DFT results

## Al_Zr defect 4.6 Å beneath the Si-terminated (021) surface of ZrSi2, axes c < a < b
rev-vdW-DF2 results
remark: metastable, as a structure with a displaced host atom lies lower
h_Al above the clean-surface top atomic plane: -4.51 angstrom
off-site displacement of Al: 0.29 angstrom
closest aluminum–silicon contact distance: 2.61 angstrom
atoms-in-molecules (AIM) charge of aluminum: 1.53 e
maximum host-atom displacement Δr_max: 0.11 angstrom

## Al in place of one Co atom 4.3 Å below the Co/Si-terminated CoSi(100) surface
rev-vdW-DF2 results
h_Al above the clean-surface top atomic plane: -4.31 angstrom
off-site displacement of Al: 0.04 angstrom
closest aluminum–silicon contact distance: 2.47 angstrom
closest aluminum–cobalt contact distance: 2.54 angstrom
atoms-in-molecules (AIM) charge of aluminum: 2.05 e
maximum host-atom displacement Δr_max: 0.21 angstrom

## Al in place of one Co atom 2.1 Å below the Al/Co-terminated CoAl(110) surface
rev-vdW-DF2 results
h_Al above the clean-surface top atomic plane: -1.82 angstrom
off-site displacement of Al: 0.32 angstrom
closest aluminum–cobalt contact distance: 2.49 angstrom
Al–Al separation to the closest aluminum atom: 2.57 angstrom
atoms-in-molecules (AIM) charge of aluminum: 0.94 e
maximum host-atom displacement Δr_max: 0.39 angstrom

## Al in place of one Ti atom 3.8 Å below the Si/Ti-terminated Ti5Si3(0001) surface
rev-vdW-DF2 results
remark: not fully relaxed
h_Al above the clean-surface top atomic plane: -3.81 angstrom
off-site displacement of Al: 0.04 angstrom
closest aluminum–titanium contact distance: 2.58 angstrom
closest aluminum–silicon contact distance: 2.62 angstrom
atoms-in-molecules (AIM) charge of aluminum: 1.40 e
maximum host-atom displacement Δr_max: 0.03 angstrom

## single Al-for-Ti substitution 0.4 Å under the mixed Si–Ti termination of TiSi(210), axes b < c < a
rev-vdW-DF2 results
h_Al above the clean-surface top atomic plane: -0.48 angstrom
off-site displacement of Al: 0.10 angstrom
closest aluminum–silicon contact distance: 2.50 angstrom
closest aluminum–titanium contact distance: 2.96 angstrom
atoms-in-molecules (AIM) charge of aluminum: 1.48 e
maximum host-atom displacement Δr_max: 0.09 angstrom

## Al in place of one Nb atom in the top plane of the Nb(110) surface
rev-vdW-DF2 results
h_Al above the clean-surface top atomic plane: 0.03 angstrom
off-site displacement of Al: 0.03 angstrom
closest aluminum–niobium contact distance: 2.83 angstrom
atoms-in-molecules (AIM) charge of aluminum: -0.16 e
maximum host-atom displacement Δr_max: 0.11 angstrom

## single aluminum atom substituted into the copper lattice 4.1 Å beneath the (111) face
rev-vdW-DF2 results
h_Al above the clean-surface top atomic plane: -4.13 angstrom
off-site displacement of Al: 0.01 angstrom
closest aluminum–copper contact distance: 2.56 angstrom
atoms-in-molecules (AIM) charge of aluminum: 1.56 e
maximum host-atom displacement Δr_max: 0.02 angstrom

## Al in place of one Mo atom in the top plane of the Mo(100) surface
rev-vdW-DF2 results
h_Al above the clean-surface top atomic plane: 0.13 angstrom
off-site displacement of Al: 0.25 angstrom
closest aluminum–molybdenum contact distance: 2.74 angstrom
atoms-in-molecules (AIM) charge of aluminum: 0.46 e
maximum host-atom displacement Δr_max: 0.25 angstrom

## Al in place of one Rh atom 1.2 Å below the Rh(110) surface
rev-vdW-DF2 results
h_Al above the clean-surface top atomic plane: -1.18 angstrom
off-site displacement of Al: 0.02 angstrom
closest aluminum–rhodium contact distance: 2.58 angstrom
atoms-in-molecules (AIM) charge of aluminum: 1.94 e
maximum host-atom displacement Δr_max: 0.05 angstrom

## Al in place of one Si atom 2.1 Å below the Ru/Si-terminated CsCl-type RuSi(110) surface
rev-vdW-DF2 results
h_Al above the clean-surface top atomic plane: -2.12 angstrom
off-site displacement of Al: 0.02 angstrom
closest aluminum–ruthenium contact distance: 2.49 angstrom
closest aluminum–silicon contact distance: 2.90 angstrom
atoms-in-molecules (AIM) charge of aluminum: 2.05 e
maximum host-atom displacement Δr_max: 0.06 angstrom

## Al in place of one Si atom 4.6 Å below the Si/Ti-terminated C54-TiSi2(131) surface, axes a < b < c
rev-vdW-DF2 results
h_Al above the clean-surface top atomic plane: -4.59 angstrom
off-site displacement of Al: 0.01 angstrom
closest aluminum–silicon contact distance: 2.56 angstrom
closest aluminum–titanium contact distance: 2.60 angstrom
atoms-in-molecules (AIM) charge of aluminum: 0.82 e
maximum host-atom displacement Δr_max: 0.08 angstrom

## Al in place of one Ir atom 2.2 Å below the Ir(111) surface
rev-vdW-DF2 results
h_Al above the clean-surface top atomic plane: -2.16 angstrom
off-site displacement of Al: 0.02 angstrom
closest aluminum–iridium contact distance: 2.65 angstrom
atoms-in-molecules (AIM) charge of aluminum: 2.19 e
maximum host-atom displacement Δr_max: 0.04 angstrom

## Al_Mo defect 4.1 Å beneath the Si-terminated (110) surface of Mo3Si
rev-vdW-DF2 results
h_Al above the clean-surface top atomic plane: -4.08 angstrom
off-site displacement of Al: 0.02 angstrom
closest aluminum–molybdenum contact distance: 2.46 angstrom
closest aluminum–silicon contact distance: 2.70 angstrom
atoms-in-molecules (AIM) charge of aluminum: 1.63 e
maximum host-atom displacement Δr_max: 0.04 angstrom

## Al_Ir defect 0.6 Å beneath the Si-terminated (011) surface of IrSi, b < a < c setting, Al relaxes off-site
rev-vdW-DF2 results
h_Al above the clean-surface top atomic plane: 0.35 angstrom
off-site displacement of Al: 1.05 angstrom
closest aluminum–iridium contact distance: 2.50 angstrom
closest aluminum–silicon contact distance: 2.64 angstrom
atoms-in-molecules (AIM) charge of aluminum: 1.38 e
maximum host-atom displacement Δr_max: 0.40 angstrom

## single Al_Si defect 4.6 Å beneath the Si-terminated NiSi2(111) surface
rev-vdW-DF2 results
h_Al above the clean-surface top atomic plane: -4.60 angstrom
off-site displacement of Al: 0.02 angstrom
closest aluminum–nickel contact distance: 2.41 angstrom
closest aluminum–silicon contact distance: 2.69 angstrom
atoms-in-molecules (AIM) charge of aluminum: 1.96 e
maximum host-atom displacement Δr_max: 0.07 angstrom

## Al-substituted Ru(0001) (one host atom replaced in the top layer)
rev-vdW-DF2 results
h_Al above the clean-surface top atomic plane: 0.17 angstrom
off-site displacement of Al: 0.17 angstrom
closest aluminum–ruthenium contact distance: 2.74 angstrom
atoms-in-molecules (AIM) charge of aluminum: 1.26 e
maximum host-atom displacement Δr_max: 0.05 angstrom